Simulation summary

1. hydroxylated monoclinic ZrO2(-111), with 4.5 bridging OH per nm², surface Zr atom (bonded to 6 O, and to C of the adsorbate; 1.6 Å below the adsorbate-free surface's top heavy atom) beside intact adsorbed Pt(MeCp)Me3, coverage 0.75 per nm²: r²SCAN on r²SCAN+rVV10 geometries net Bader charge of the zirconium atom in the ground state 2.62 e, q$_{Bader}$(Zr) with the core hole (hole charge included) 2.65 e